IrWTa₂ (P4/mmm) was studied in r2SCAN, where its closest Ta–Ir contact distance equals 2.77 Å and its closest Ta–W contact distance equals 2.77 Å. Within r²SCAN+rVV10, Rb₂Cs₅OCl (Cmc2₁) is found to have a closest Cs–O contact distance of 2.69 Å, a closest Cs–Cl contact distance of 3.40 Å, a closest Cs–Rb contact distance of 4.83 Å and a Rb–Rb nearest-neighbor distance of 4.91 Å. Within r²SCAN+U, CuCoPu2O8 (Cmmm) is found to have a closest Cu–O contact distance of 1.88 Å, a closest Pu–O contact distance of 1.89 Å and a closest Co–O contact distance of 1.92 Å. Ce₂Rb₂Se₅ (Cmce) was studied in r²SCAN+rVV10, where its closest Ce–Se contact distance equals 2.84 Å and its closest Rb–Se contact distance equals 3.40 Å. Within r2SCAN, MgCaSr₆ (I4/mmm) is found to have a closest Sr–Ca contact distance of 3.82 Å, a closest Sr–Mg contact distance of 3.82 Å and a Sr–Sr nearest-neighbor distance of 4.28 Å. Within r²SCAN+rVV10, RuAg₃Br₈ (C222) is found to have a closest Ru–Br contact distance of 2.48 Å and a closest Ag–Br contact distance of 2.65 Å. Within r²SCAN+rVV10, BaSbSe₃ (P2₁/c) is found to have a closest Sb–Se contact distance of 2.62 Å and a closest Ba–Se contact distance of 3.23 Å. Within r2SCAN, AuO₂H (P1̄) is found to have a closest O–H contact distance of 1.08 Å and a closest Au–O contact distance of 1.99 Å. Within r2SCAN, Mo₂NbZr (P4/mmm) is found to have a closest Nb–Mo contact distance of 2.79 Å and a closest Zr–Mo contact distance of 2.89 Å. Within r2SCAN, CrW₅ (Cmmm) is found to have a closest W–Cr contact distance of 2.66 Å and a W–W nearest-neighbor distance of 2.69 Å. KLuTe2 (R-3m) was studied in r²SCAN+rVV10, where its closest Lu–Te contact distance equals 3.04 Å and its closest K–Te contact distance equals 3.47 Å. NiSO₄ (Pmn2₁) was studied in r²SCAN+U, where its closest S–O contact distance equals 1.45 Å and its closest Ni–O contact distance equals 2.05 Å.